First-principles data

Ni8N [Fm-3m], uniaxial strain ε = +0.5% along [001] by rMS-RPBEl => net spin moment 0.36 μ_B/atom
SnCdTeSe [P4/mmm], at p = 1 GPa by DFT (PBEsol) => volume 26.3 A^3/atom
Cd5SSeTe3 [R3m] by HSE06 hybrid DFT => theoretical E_g 1.01 eV
CTe2 [Pbcn] by r2SCAN+D3(BJ) => volume 34.9 A^3/atom
HfRu2Cu [P4/mmm] by mBEEF => theoretical E_g 0.00 eV
ZrPd2O6 [P-31m] by MACE-MPA-0+D3(BJ) (machine-learned potential) => heat of formation -1.43 eV atom⁻¹
ScMnNi4 [F-43m] by SevenNet-0 (machine-learned potential) => min. optical phonon freq. at Γ (imag. as negative) 82.12 cm⁻¹
TiMoNiSi3 [Amm2] by MACE-MPA-0 (machine-learned potential) (remark: without LO-TO splitting) => highest-frequency Γ mode without LO–TO splitting 299 cm⁻¹
Cs2Na2HfTe4 [C222] by AM05 => direction-averaged hole mass m_h (harmonic mean) 0.994 mₑ
Sc2CS [P-4m2] by r2SCAN meta-GGA => heat of formation -1.16 eV atom⁻¹
Ce2NOCl [P3m1] by SevenNet-l3i5 (machine-learned potential) => heat of formation -2.40 eV atom⁻¹
ScSi2 [Cmcm], shear strain of +1.5% between the [010] and [100] directions by vdW-DF2 => DOS within ~0.2 eV of E_F 0.400 states/eV per atom
Ge2S3Se [Cm] by vdW-DF-C09 => theoretical smallest valence-to-conduction band gap at the same k-point 1.221 eV
Ca2SiTe4 [Cmmm] by DFT (PBEsol) => theoretical E_g 0.00 eV
BaAg2GeS4 [I222] by HSE06 hybrid DFT => theoretical smallest valence-to-conduction band gap at the same k-point 2.020 eV
TaMo15 [Pm-3m], +1% biaxial strain in the (001) plane by DFT (PBEsol) (remark: doubtful) => elastic strain energy 5.161 meV atom⁻¹
Cu4PtAl5 [P4/mmm] by HSE06 hybrid DFT (remark: without LO-TO splitting) => highest-frequency Γ mode without LO–TO splitting 365 cm⁻¹
Y2AuCu [Pmc21], on the lattice of La2AuCu by HSE06 hybrid DFT => DOS within ~0.2 eV of E_F 0.672 states/eV per atom
Sr2Zr3O8 [C2/m], at 8 GPa by r2SCAN meta-GGA => direction-averaged hole mass m_h (harmonic mean) 2.040 mₑ
MgLi2SiTe4 [I-42m] by r2SCAN meta-GGA => heat of formation -0.74 eV atom⁻¹
Y4PtTe3 [Cmmm] by DFT (PBEsol) => DOS within ~0.2 eV of E_F 0.590 states/eV per atom
Cr2O [Pbcn], on the lattice of Cr2N by DFT (PBEsol) => bulk elastic modulus 305 GPa
LiFeC2O6 [R-3] by r2SCAN meta-GGA (remark: not the ground state; doubtful) => electron effective mass m* 4.44 mₑ
Ba2MnZnO2SeS [P3m1] by HSE06 hybrid DFT => net spin moment 0.62 μ_B/atom
Be2STe [I-42d] by DFT-LDA => theoretical smallest valence-to-conduction band gap at the same k-point 2.117 eV
PbZn3SSe3 [Pmm2], uniaxial strain ε = +1.5% along [010] by DFT-LDA => theoretical smallest valence-to-conduction band gap at the same k-point 1.377 eV
Zn3Mg3Se2Te4 [Cm] by SevenNet-l3i5 (machine-learned potential) => heat of formation -0.74 eV atom⁻¹
Cr2FeGaN [P4/mmm] by DFT-LDA => min. optical phonon freq. at Γ (imag. as negative) 68.57 cm⁻¹
MgHgTe2 [Fdd2] by SevenNet-0 (machine-learned potential) => volume 35.8 A^3/atom
LaCrO3 [Imma] by ωB97X => net spin moment 0.00 μ_B/atom
Ba2SrFeO6 [Fm-3m] by r2SCAN meta-GGA => volume 15.0 A^3/atom
Li9NSe3 [Pm-3m], constrained to the Li9NS3 lattice by HSE06 hybrid DFT => theoretical smallest valence-to-conduction band gap at the same k-point 3.176 eV, median optical transition energy 7.630 eV